| compound | space group | case | method | result | measured |
|---|---|---|---|---|---|
| Cs4NiO5 | P-1 | element: Ni | PBEsol+U+V (U and V by linear response) | PBEsol+U+V band gap 0.78 eV | - |
| omega-WB2 | - | - | r2SCAN meta-GGA | ρ 12.45 g/cc; signed distance to the hull of all other phases (positive above) 6 meV per atom; cohesive energy (E_coh) 7.12 eV/atom; Fermi-level density of states 0.25 per eV per atom | WB2 (hexagonal): density = 12.75 g/cm³ |
| K2AgNiF6 | P4/mbm, No. 127 | - | r²SCAN+U | maximum on-site magnetic moment 1.72 μB; μ_0M_s 0.00 T; FM stabilisation energy against the most favourable competing order -60.3 meV per magnetic atom | - |
| VRe2Al | Fm-3m, No. 225 | - | r2SCAN meta-GGA | ρ 13.42 g/cc; signed distance to the hull of all other phases (positive above) 106 meV per atom; cohesive energy (E_coh) 6.13 eV/atom; Fermi-level density of states 0.58 per eV per atom | - |